{"formula": "CaRbCO₃F(11-20)", "sg": "#187", "case": "12.8 Å film", "xc": "HSE06", "calculated smallest direct gap [eV]": 5.390}
{"formula": "OsKOCl₄", "case": "calcium substitutional on potassium (Ca_K) in a sheet, 1 in 4", "xc": "mBEEF", "N(E) within ~0.4 eV of EF [states/eV per atom]": 0.479, "electron spin polarization in an energy window around EF [%]": -29.00, "largest single-site spin moment (m_max) [Bohr magnetons]": 0.273}